DFT results

With r2SCAN, we obtain for H at the Σ19 (116)[1-10] symmetric tilt grain boundary in bcc Mo (one solute atom per 0.61 nm²) (remark: this method missed its lab check) a min E_seg vs. interstitial solute in bulk Mo (E_seg < 0: segregation favored) of -0.98 eV.
With r2SCAN, we obtain for the Mo(110)/BCC Ta(110) coincidence interface doped with O (lowest-energy interstice, 1 solute/0.63 nm², 9:8 surface cells, 19.5° twist, 1.1% and 1.1% strain in Ta) (remark: not checked against measurements; an idealized interface, with no sites tried inside the Ta; an atom of the conductor has entered the other material) a solute segregation energy, referenced to an interstitial site in bulk Mo (negative values favour segregation) of -2.62 eV.
With PBEsol, we obtain for O at the Mo(110)/TiN(001) coincidence interface (A = 0.84 nm² per solute, coincidence lattice of 12:10 surface meshes, azimuthal rotation 26.2°, TiN strained by -1.9% and -4.1%) (remark: not checked against measurements; an idealized interface, with no sites tried inside the TiN) a min E_seg vs. interstitial solute in bulk Mo (E_seg < 0: segregation favored) of -2.67 eV.
With r2SCAN, we obtain for B-segregated Mo(110)/wz-AlN(000-1) coincidence interface, N-terminated (substituting on the most compressed Mo site, one solute atom per 0.84 nm², matched at 6:5 surface cells, rotated by 19.5°, AlN strained by 1.4% and -0.6%) (remark: not checked against measurements; an idealized interface, with no sites tried inside the AlN) a solute segregation energy, referenced to an interstitial site in bulk Mo (negative values favour segregation) of -1.62 eV.
Calculations on N at the Mo(110)/β-Si3N4(0001) coincidence interface (A = 1.05 nm² per solute, coincidence lattice of 15:2 surface meshes, azimuthal rotation 19.5°, Si3N4 strained by 3.6% and 1.5%) with RPBE (remark: not checked against measurements; an idealized interface, with no sites tried inside the Si3N4) yield a min E_seg vs. interstitial solute in bulk Mo (E_seg < 0: segregation favored) of -1.89 eV.